DFT results

- Si2N2O [Cmc21], Al on Si's site next to a vacancy of N, charge +1, spin 1/2, about C1 symmetry, nucleus: Al with 1 O at 1.67 Å and 2 N at 1.78 Å, part of the defect, 3.67 Å from the atom with the most spin: PBEsol on HSE06 geometries (remark: this charge is never the stable one; not fully relaxed; the isotropic part lacks core polarization) ²⁷Al Fermi contact coupling A_iso -1.29 MHz, axial hyperfine coupling constant b of ²⁷Al with A∥ = a + 2b 0.44 MHz
- model SiOCH: methylated a-SiO2, 2.8 Si-CH3 nm⁻², 1.4 OH nm⁻², bis(acetylacetonato)dicarbonylruthenium adsorbed on a full inhibitor layer of (dimethylamino)trimethylsilane (bound by SiMe3(NMe2) + H* → SiC3H9* + C2H7N; 0.7 per nm²), A = 1.45 nm² per cell: transition-state theory on HSE06-D3(BJ)//r2SCAN+rVV10 (remark: not checked against measurements; one patch of a glass that a learned potential made; the slab may have a lower form; with estimated vibrations) activation energy of non-dissociative desorption at 250 °C (Arrhenius) 0.97 eV, log10 of the molecular desorption rate constant in s⁻¹ at 150 °C 7.1, log10 of the molecular desorption rate constant in s⁻¹ at 250 °C 9.3, log10 of the molecular desorption rate constant in s⁻¹ at 350 °C 10.8
- tetragonal (P42/nmc) ZrO2 with Y on 12.5% of the cation sites and compensating vacancies on 3.12% of the O sites, with the dopants filling adjacent cation planes in turn, normal to the polar phase's b axis, stress-free, Zr28Y4O62 cell: r2SCAN+rVV10 effective CN of Y 7.4, mean interatomic distance from Y to its bonded neighbors 2.299 angstrom, effective CN of Zr 6.8, mean interatomic distance from Zr to its bonded neighbors 2.155 angstrom, effective CN of O 3.5, mean interatomic distance from O to its bonded neighbors 2.171 angstrom
- 4H-SiC, Si on the C site neighboring substitutional B on the C site, 4H polytype, charge +1, C1 symmetry, atom: the defect's B, with 4 Si as neighbours: HSE06 at r2SCAN's lattice highest single-atom vibrational wavenumber with all other atoms frozen 800 cm⁻¹
- aqueous oxidation of the Si-Si bond of Si(AsH2)(SiH3)(OH)-SiH3 (a cluster model of silicon with arsenic) by H2O2, microsolvated by 3 additional H2O, c(etchant) = 1 mol/L, oxidation in multiple steps: r2SCAN-D4/SMD//B3LYP-D4 (remark: this method missed its lab check) ΔG of the reactant complex vs. separated reactants (25 °C) 17.3 kJ/mol, ΔGIM relative to the sum of the isolated reactants (adduct intermediate, T = 25 °C) 65.2 kJ/mol, ΔG‡ of TS2 for Si–O formation with Si–Si cleavage, O–O cleavage and H transfer at 25 °C, measured from the separated reactants 64.7 kJ/mol, Gibbs free energy of the product complex relative to the separated reactants at 25 °C -495.4 kJ/mol
- O interstitial in amorphous Ga2O3, at a site where it relaxes in charge state 0 to a peroxide ion, with O–Ga bonds of 1.92 and 2.08 Å on one O and 1.89 and 2.10 Å on the other: HSE06 hybrid DFT (remark: a learned potential made the glass; not checked against measurements, and a related check on crystals missed; one site in one model; includes a lasting rearrangement of the glass) transition level (0/2-) above Ev 2.00 eV
- t-HfO2, substitutional Na on the Hf site: r2SCAN meta-GGA QTAIM charge of the Na atom with the defect in the -1 charge state 0.88 e, QTAIM charge of the Na atom with the defect in the -3 charge state 0.88 e
- hexagonal GaN, nitrogen–gallium divacancy, charge +1, spin 1/2, about C1 symmetry, nucleus: N with 3 Ga at 1.85 to 1.87 Å, 3.45 Å from the atom with the most spin, mean of 2 alike: r2SCAN on HSE06 geometries (remark: in a test radical the isotropic part was over 25% off the all-electron value) isotropic ¹⁴N hfcc 6.56 MHz, ¹⁴N anisotropic hyperfine constant b (A∥ = a + 2b) 2.68 MHz
- silicon-doped ZrO2 in the polar Pca2_1 phase, Si on 6.25% of cation sites, film orientation (001), -3% biaxial strain, Zr30Si2O64 simulation cell, one quasi-random structure: DFT-LDA (remark: not checked against measurements) a-axis length 5.080 angstrom, lattice parameter b 4.854 angstrom, unit-cell edge c 5.121 angstrom
- amorphous InZnO_x (In/Zn = 1/5), O atom (bonded to 1 In and 2 Zn; 3.36 Å from the defect) at an O vacancy holding one H (charge +1; as H on metal; the missing O was bonded to 3 In; nearest metals In at 2.1 Å, In at 2.2 Å, In at 2.9 Å, In at 3.5 Å and Zn at 3.6 Å): r2SCAN meta-GGA (remark: not checked against measurements; a learned potential made the glass; without the cell's charged background, about 0.2 eV higher per unit of positive charge; with the core hole its sign may differ) initial-state contribution to the O 1s binding energy shift from the average over O atoms in the defect-free film -0.52 eV, ΔEB(O 1s, initial state) with respect to the same site in the defect-free cell -0.02 eV
- the reaction Si2H6* → SiH3SiH2* + H* on Ru(0001) precovered with 11.8 Si per nm², 1.02 nm² cell: RPBE//rev-vdW-DF2 (remark: the layer has a lower arrangement that the search missed) apparent activation energy relative to the gas-phase reactant 0.49 eV
- loss of one H atom from adsorbed CHNH to the surface, forming CNH* and H*, on Al-terminated Al3Ti(110): r2SCAN+rVV10//rev-vdW-DF2 (remark: not checked against measurements) ΔrE for separately adsorbed species 0.53 eV
- α-Al2O3, substitutional Sb on the Al site, charge -1, spin 1/2, about C3 symmetry, nucleus: Al with 6 O at 1.90 to 1.94 Å, 3.13 Å from the atom with the most spin: DD-PBE0 on HSE06 geometries quadrupole coupling constant CQ(²⁷Al) 1.92 MHz, Voronoi atomic spin population ρ 0.000 electrons
- gaseous In(NCO), name: (isocyanato)indium: binary-encounter-Bethe (BEB) theory on Hartree-Fock orbitals with an ωB97M-V threshold (remark: not checked against measurements) maximum of the total ionization cross section σ_ion(E) for electron collisions 8.23 Å², electron energy at the ionization cross section maximum 85 eV
- N-doped Mo(110) (one substitutional N in the topmost layer), N moves off-site on relaxation: rev-vdW-DF2 (remark: metastable, as the impurity lies lower away from the site) N height above the topmost atoms of the clean surface 0.16 angstrom, distance of N from the ideal lattice position 1.42 angstrom, nearest N–Mo separation 2.04 angstrom, N Bader charge -1.25 e, max. host atom displacement 0.30 angstrom
- Hf0.5Zr0.5O2 in the tetragonal P42/nmc phase with 6.25% cerium substitution on the cation sublattice, εxx = εyy = 0% referred to the polar phase's (001) plane, this phase's own lowest-energy orientation, one SQS realization, Hf15Zr15Ce2O64: DFT-LDA (remark: not checked against measurements) shortest axis of the pseudocubic unit cell 5.025 angstrom, intermediate edge length of the pseudocubic cell 5.031 angstrom, longest pseudocubic axis 5.215 angstrom
- CF4 adsorbed on clean Ge(100)-(2×2), primitive cell, buckled dimers, associative (non-dissociative) adsorption at 0.78 nm⁻²: rev-vdW-DF2//r2SCAN+rVV10 (remark: the same calculation in r2SCAN+rVV10 missed its lab check) electronic adsorption energy ΔE_ads, exothermic negative -0.15 eV
- amorphous In-Ga-Zn oxide (In:Ga:Zn = 1:1:2), Zn atom (bonded to 4 O at 1.93 to 2.05 Å) (the higher in coupling of 2 such), defect-free, quenched sample 5: LAK on r2SCAN geometries (remark: such values missed their lab check; a learned potential made the glass) ⁶⁷Zn quadrupolar coupling constant C_Q 26.9 MHz
- O_i near the a-Al2O3/a-InGaZnO4 interface, 3.9 Å into the amorphous InGaZnO4 from interface 1, bonded to 1 Ga + 2 O at charge +2, bonded to 1 Ga + 2 In at charge -2: HSE06 hybrid DFT (remark: one site in one model; shallow levels aren't counted; its depth differs with its charge) stable charge state at the VBM of amorphous InGaZnO4 2 e, stable defect charge for the Fermi level at the bottom of the conduction band of amorphous InGaZnO4 -2 e
- Si3N4, recoiling Si atom, β-Si3N4 structure, bonded to 4 N, 182-atom cell at 0 K, kicked along [-0.11 -0.13 0.24 1], 23° from pointing at a bonded neighbour, on a line that passes 0.7 Å from the N atom 1.6 Å ahead: r2SCAN molecular dynamics maximum kinetic energy of any atom other than the PKA at a recoil energy of 42.8 eV 16.4 eV, maximum kinetic energy of any atom other than the PKA at a recoil energy of 51.4 eV 19.5 eV, maximum kinetic energy of any atom other than the PKA at a recoil energy of 56.3 eV 21.3 eV, maximum kinetic energy of any atom other than the PKA at a recoil energy of 61.6 eV 23.1 eV
- SiClI⁻ + Cl dissociation channel of isolated SiCl2I⁻: ωB97M-V//ωB97X-D3(BJ) (remark: not checked against measurements) energy of dissociation at 0 K 4.54 eV
- reaction TaH2(Cp)* → TaH(Cp)* + H* on Si-terminated TaSi2(10-12): harmonic transition-state theory on rev-vdW-DF2 (remark: this method missed its lab check on barriers) log10 of the reverse rate coefficient in s⁻¹ per surface site at 300 °C, for unit coverages of the reacting species 9.6
- bixbyite In2O3 [Ia-3], vacancy of O, in its lowest form at each charge: r2SCAN meta-GGA (remark: not checked against measurements) P_min (q = +2, EF at VBM), lowest principal value of the elastic dipole tensor Pij (P > 0 for expansion) 2.4 eV, middle eigenvalue of the elastic dipole tensor, charge state +2, EF at the valence band maximum (positive for lattice expansion) 4.6 eV, highest elastic dipole principal value for the defect with charge +2, Fermi level at the top of the valence band (expansion positive) 6.2 eV
- F-terminated m-ZrO2(-111) (18.0 F nm⁻²), ligand transfer F* + Sn(acac)2 → acac* + SnF(acac), which hands acac to a top Zr atom (originally bonded to 5 F and 3 O), surface area of 1.33 nm² per cell: rev-vdW-DF2//r2SCAN+rVV10 (remark: r2SCAN+rVV10 missed its lab check on barriers; a lower path may exist; the saddle covers only part of the step; the starting site has a lower form; the surface is metastable, as it has a lower form) activation energy Ea, referenced to the adsorbed state 0.16 eV, TS energy relative to separated reactants -0.42 eV, reverse barrier from the adsorbed products 1.38 eV, overall barrier including desorption (largest rise from any state to a later one) 1.22 eV